compound & case & method & remark & result \\
\hline
low-density a-InGaZnO4 (ρ = 5.53 g/cm³) & O atom (bonded to 2 In and 1 Zn; 3.71 Å from the defect) at interstitial H (charge -1; as H on metal; nearest metals Zn at 1.8 Å, In at 1.9 Å, Zn at 2.5 Å, Ga at 2.8 Å and In at 3.1 Å) & HSE06 on r2SCAN geometries & such values missed their lab check; a learned potential made the glass; usually not the lowest form at this charge & ¹⁷O C_Q 4.14 MHz \\
methyl-terminated amorphous SiO2 with residual OH (2.8 Si-CH3 and 1.4 OH per nm²), a model of SiOCH & reaction O-[C5H10F3Si]* + Ru(EtCp)2 → O-Ru(EtCp)* + [C5H10F3Si]EtCp (Ru(EtCp)2 = bis(ethylcyclopentadienyl)ruthenium) at a full inhibitor layer of (dimethylamino)dimethyl(3,3,3-trifluoropropyl)silane (bound by SiMe2(C2H4CF3)(NMe2) + H* → SiC5H10F3* + C2H7N; 0.7 per nm²), surface cell area 1.45 nm² & HSE06-D3(BJ)//r2SCAN+rVV10 & not checked against measurements; one patch of a glass that a learned potential made; the slab may have a lower form & final-state energy with products adsorbed, relative to reactants at infinite separation 2.46 eV; reaction energy to the fully separated products, referenced to the separated reactants 3.69 eV \\
bare Ru(0001) surface & reaction Ru(EtCp)2 → C14H17Ru* + H* (by C-H scission; Ru(EtCp)2 = bis(ethylcyclopentadienyl)ruthenium) at a full inhibitor layer of hexanethiol (bound by HexSH → C6H13S* + ½ H2; 5.7 per nm²), surface cell area 1.57 nm² & rev-vdW-DF2//r2SCAN+rVV10 & not checked against measurements; a structure isn't fully relaxed; from a constrained structure, not a true saddle; the inhibitors move aside, over an unknown barrier & E_TS − E(separated reactants) 6.50 eV; activation energy from the adsorbed state 6.85 eV; change in transition-state energy on inhibition, inhibited minus uninhibited, most favourable site on each surface 8.33 eV \\